DFT results

When Cd$_2$(SO$_4$)(OH)$_2$ in C2/c, no. 15 is calculated with DFT-r2SCAN, the average QTAIM charge of Cd is 1.41 e, the average QTAIM charge of H is 0.61 e, the average QTAIM charge of S is 4.07 e and the average QTAIM charge of O is -1.35 e. We ran DFT-r2SCAN on ZrNiP$_2$ in Pnma, no. 62 and found that its average QTAIM charge of Zr is 1.73 e, its average QTAIM charge of Ni is 0.02 e and its average QTAIM charge of P is -0.88 e. We ran DFT-r2SCAN on EuAg3P2S8 in C2/c and found that its average QTAIM charge of Ag is 0.49 e, its average QTAIM charge of Eu is 1.74 e, its average QTAIM charge of P is 1.56 e and its average QTAIM charge of S is -0.79 e. When Ca$_6$PtP$_2$ in P$\bar{6}$2m, no. 189 is calculated with r2SCAN+rVV10, the average QTAIM charge of Ca is 1.30 e, the average QTAIM charge of Pt is -3.37 e and the average QTAIM charge of P is -2.21 e. We ran DFT-r2SCAN on TlCeNbO5 in C2/c and found that its average QTAIM charge of Tl is 0.80 e, its average QTAIM charge of Ce is 2.44 e, its average QTAIM charge of Nb is 2.70 e and its average QTAIM charge of O is -1.19 e. When NiMn2Se4 in C2/m is calculated with DFT-r2SCAN, the average QTAIM charge of Ni is 0.62 e, the average QTAIM charge of Mn is 1.16 e and the average QTAIM charge of Se is -0.73 e. When LaCuGa$_4$ in Cmcm, no. 63 is calculated with DFT-r2SCAN, the average QTAIM charge of La is 1.37 e, the average QTAIM charge of Cu is -0.50 e and the average QTAIM charge of Ga is -0.22 e. When K$_2$Hg$_2$TeO$_6$ in C2/m, no. 12 is calculated with DFT-r2SCAN, the average QTAIM charge of K is 0.86 e, the average QTAIM charge of Hg is 1.02 e, the average QTAIM charge of Te is 3.32 e and the average QTAIM charge of O is -1.18 e.